DFT results

a-Si2N2O whose surface holds 1.7 NH2, 3.4 OH and 3.4 NH per nm², surface O atom (bonded to H and Si, and to Hf of the adsorbate; donating an H bond to O; 1.1 Å below the adsorbate-free surface's top heavy atom) beside intact adsorbed Hf(NMe2)4, coverage 0.85 per nm²; PBEsol ΔSCF on r2SCAN+rVV10 geometries (remark: its lab check passed, but had no case like this; one small patch, and a learned potential made the glass; the surface is metastable, as it has a lower form); binding energy E_b of the oxygen 1s level with respect to the vacuum level of the surface without adsorbates (calibrated to one measured line): 537.09 eV; O 1s relative binding energy (substrate line set to zero): 0.74 eV